crystal; space group; case; theory; remark; result
Mg1 N1 Zr3; Pmmm, No. 47; neutral zirconium antisite on the magnesium site (ZrMg), supercell of 30 atoms; r2SCAN; -; density of states within about 0.4 eV of the Fermi level 0.666 states/eV per atom
Al1 Ga1 Pt2 Sr1; I-4m2, No. 119; copper dopant on a platinum site (CuPt), 1 of 10 replaced; HSE06; -; density of states within about 0.4 eV of the Fermi level 0.387 states/eV per atom
TaS2; R-3m; Al substituting for Ta, 1 in 8; r2SCAN; -; density of states within about 0.4 eV of the Fermi level 0.369 states/eV per atom
Sc1 Te1; P6_3/mmc, No. 194; lead dopant on a scandium site (PbSc), 1 of 16 replaced; r2SCAN+SOC; -; density of states within about 0.4 eV of the Fermi level 0.652 states/eV per atom
Co1 Pd1 Si1; P4/nmm, No. 129; germanium dopant on a silicon site (GeSi), 1 of 8 replaced; r2SCAN+rVV10; -; density of states within about 0.4 eV of the Fermi level 0.810 states/eV per atom
TaW4N5; P-6m2; -; vdW-DF3-opt1; -; density of states within about 0.4 eV of the Fermi level 0.450 states/eV per atom
In2 N1 Ni6; Fm-3m, No. 225; neutral vacant indium site (VIn), supercell of 36 atoms; r2SCAN; doubtful: the average over energy may be far from the value at the Fermi level itself, and can even change the other way; density of states within about 0.4 eV of the Fermi level 0.606 states/eV per atom
rock-salt ScS; -; cobalt dopant on a scandium site (CoSc), 1 of 16 replaced; r2SCAN; -; density of states within about 0.4 eV of the Fermi level 0.500 states/eV per atom
Pt4 Se10 Sn1; P-3m1, No. 164; sulfur dopant on a selenium site (SSe) (site 5 of 5), x_S = 10%; LDA; -; density of states within about 0.4 eV of the Fermi level 0.230 states/eV per atom
Sb2 Ti1 V5; P-4m2, No. 115; indium dopant on an antimony site (In_Sb), 1 of 8 replaced; optB88-vdW; -; density of states within about 0.4 eV of the Fermi level 1.236 states/eV per atom
Al3 Cu2 Pt3; P4mm, No. 99; -; optB88-vdW; -; density of states within about 0.4 eV of the Fermi level 0.367 states/eV per atom
Au1 Sb1 Sn2; R-3m, No. 166; neutral antimony antisite on the gold site (SbAu), supercell of 28 atoms; EV93; -; density of states within about 0.4 eV of the Fermi level 0.446 states/eV per atom
Mn2 S6 Ta1; C2/m, No. 12; neutral vacant manganese site (VMn), supercell of 27 atoms; HSE06; -; "density of states within about 0.4 eV of the Fermi level 0.092 states/eV per atom; spin polarisation near the Fermi level 66.06 %; net spin moment of the cell 14 μB; largest spin moment on one atom 3.349 μB"
Co7 Cu4 Ru3; P3m1, No. 156; -; AM05; -; "density of states within about 0.4 eV of the Fermi level 0.963 states/eV per atom; spin polarisation near the Fermi level -30.23 %; largest spin moment on one atom 1.624 μB"
Au1 Cu1 Pt2; P6_3/mmc, No. 194; zinc dopant on a copper site (ZnCu), x_Zn = 25%; AM05; -; density of states within about 0.4 eV of the Fermi level 0.569 states/eV per atom
Au6 Ba2 Ga1 Zn1; R-3m, No. 166; cadmium dopant on a gallium site (CdGa), 1 of 4 replaced; r2SCAN; -; density of states within about 0.4 eV of the Fermi level 0.388 states/eV per atom
In1 Mg1 Ni1 Rh1; F-43m, No. 216; -; HISS; -; density of states within about 0.4 eV of the Fermi level 0.303 states/eV per atom
Co7 Ge6 Ti4; Im-3m, No. 229; antimony dopant on a germanium site (SbGe), x_Sb = 8.33%; HSE12s; -; density of states within about 0.4 eV of the Fermi level 0.466 states/eV per atom
Fe1 Ge3 Mn4; P-31m, No. 162; neutral manganese interstitial (Mn_i), supercell of 32 atoms; LDA; -; "density of states within about 0.4 eV of the Fermi level 0.704 states/eV per atom; spin polarisation near the Fermi level -13.55 %; net spin moment of the cell 54.02 μB; largest spin moment on one atom 3.337 μB"
Bi2 Ga1 Hf1 Ta2 Zr3; Amm2, No. 38; -; vdW-DF3-opt2; -; density of states within about 0.4 eV of the Fermi level 0.687 states/eV per atom
As4 Cu1 La2 Ni3; P-4m2, No. 115; platinum dopant on a copper site (PtCu), 1 of 4 replaced; r2SCAN+rVV10; -; density of states within about 0.4 eV of the Fermi level 0.395 states/eV per atom
Al2 Au4 Sr3; C2/m, No. 12; neutral strontium interstitial (Sr_i), supercell of 27 atoms; r2SCAN; -; density of states within about 0.4 eV of the Fermi level 0.507 states/eV per atom
La5Ag2In; I4/mcm; neutral In vacancy, 32-atom cell; r2SCAN; -; density of states within about 0.4 eV of the Fermi level 1.224 states/eV per atom
δ-AuSn; -; silicon dopant on a gold site (SiAu), 1 of 16 replaced; HSE12s; -; density of states within about 0.4 eV of the Fermi level 0.318 states/eV per atom
Au1 Ca2 Si3 Zn4; P-4m2, No. 115; hafnium dopant on a calcium site (HfCa), 1 of 8 replaced; PBEsol; -; density of states within about 0.4 eV of the Fermi level 0.254 states/eV per atom
B1 Ni1; Pnma, No. 62; -; PBEsol; -; "density of states within about 0.4 eV of the Fermi level 0.422 states/eV per atom; shear modulus (Hill average) 120.7 GPa; Young's modulus (Hill average) 316.9 GPa; Poisson's ratio (Hill average) 0.312; longitudinal speed of sound in a polycrystal 7.767 km/s; transverse speed of sound in a polycrystal 4.056 km/s"
L12 Pt3In; Pm-3m, No. 221; antimony dopant on a platinum site (SbPt), 1 of 24 replaced; LDA; -; density of states within about 0.4 eV of the Fermi level 0.477 states/eV per atom
A15 Nb3Au; -; -; HSEsol; -; density of states within about 0.4 eV of the Fermi level 1.021 states/eV per atom
Al2 Co2 Ni3; C2/m, No. 12; -; PBEsol; -; "density of states within about 0.4 eV of the Fermi level 0.893 states/eV per atom; spin polarisation near the Fermi level -35.48 %; largest spin moment on one atom 1.320 μB"
B4 Co3 Fe5; Cm, No. 8; -; r2SCAN; -; "density of states within about 0.4 eV of the Fermi level 0.520 states/eV per atom; spin polarisation near the Fermi level -52.32 %; largest spin moment on one atom 2.666 μB"
In2 Pd3 S2; R-3m, No. 166; neutral vacant indium site (VIn) (6-fold site), supercell of 28 atoms; r2SCAN; -; density of states within about 0.4 eV of the Fermi level 0.415 states/eV per atom
Au1 Zn1 Zr2; I4/mmm, No. 139; indium dopant on a zinc site (InZn), 1 of 8 replaced; r2SCAN+rVV10; -; density of states within about 0.4 eV of the Fermi level 0.897 states/eV per atom